Calculated properties

[r²SCAN+rVV10] tetragonal (P42/nmc) ZrO2 with Pr on 18.8% of the cation sites and compensating vacancies on 4.69% of the O sites, stress-free, one quasi-random Zr26Pr6O61 cell (remark: not checked against measurements; the tetragonal cell is distorted, and is tetragonal only on average; nearer to cubic than to tetragonal): mean optical dielectric constant = 4.92
[DFT-HSE06] ZrO2 with the monoclinic P21/c structure, Tb acceptors on 12.5% of the cation sublattice, O-site vacancies (3.12%) providing charge compensation, stress-free, one quasi-random Zr28Tb4O62 cell (remark: not checked against measurements): mean optical dielectric constant = 4.38